Simulation summary

[r²SCAN] Mg2Zn2SiN4 [Pbca], spin-restricted: cell volume per atom = 11.8 Å^3/atom